Computed values

Calculations on Mg2STe (space group R3m, rhombohedral) with r2SCAN meta-GGA yield a total energy with respect to the P3m1 structure of 6.98 meV/atom.
Calculations on CuAu-type InGaAs2 with PET-OMAD-S (machine-learned potential) yield a total energy with respect to the P3m1 structure of -11.89 meV/atom.
With MS0, we obtain for ZnHfN2 (space group I-42d, tetragonal) a total energy with respect to the P3m1 structure of 61.18 meV/atom.
Calculations on ZrSSe (space group P63mc) with rev-vdW-DF2 yield a total energy with respect to the P3m1 structure of 6.03 meV/atom.
With DFT (PBEsol), we obtain for Zn2SSe (space group P-4m2) a total energy with respect to the P3m1 structure of -5.78 meV/atom.
Calculations on AgGaS2 (space group R-3m, rhombohedral) with DFT (PBEsol) yield a total energy with respect to the P3m1 structure of 14.84 meV/atom.
With Stillinger-Weber (force field), we obtain for Zn2SeTe (space group P-4m2, tetragonal) a total energy with respect to the P3m1 structure of -7.89 meV/atom.